When the gold aluminum telluride AuAlTe₂ (R3̄m) is calculated with PET-OMAD-S (machine-learned potential), the formation energy is -0.14 eV atom⁻¹.
We ran PBE on Ta2HfN3 (P-6m2) and found that its formation energy is -1.04 eV atom⁻¹.
We ran LDA on the copper indium iridium oxide CuInIr₄O₈ (F4̄3m) (remark: doubtful: it includes the strain energy of another functional's geometry) and found that its formation energy is -0.85 eV atom⁻¹.
We ran PBE on wurtzite magnesium monoxide and found that its formation energy is -2.66 eV atom⁻¹. Measurements on MgO (NaCl type, Fm-3m) find a formation enthalpy of -601.7 kJ/mol (298 K).